Calculated properties

crystal & symmetry & functional & computed minimum direct energy gap [eV] \\
\hline
Mg$_7$S$_5$Se$_2$ & R-3m & mBJ & 3.884 \\